Calculated properties

SnAlCuSe4 (I-4) by r2SCAN+rVV10 and r2SCAN => frequency ω of the strongest infrared-active mode 348 1/cm, infrared intensity I_IR of the strongest IR-active phonon 657 km/mol, ΣI_IR 1467 km/mol, highest polar LO phonon frequency 370 1/cm
Nb3YS6 (P6_3/mcm), mobile holes (h⁺) by HSE06 + spin-orbit coupling => S (600 K, doping 1e+18 cm⁻³) 519 μV K⁻¹, S (600 K, doping 1e+19 cm⁻³) 325 μV K⁻¹, S (600 K, doping 1e+20 cm⁻³) 159 μV K⁻¹, S (600 K, doping 1e+21 cm⁻³) 72 μV K⁻¹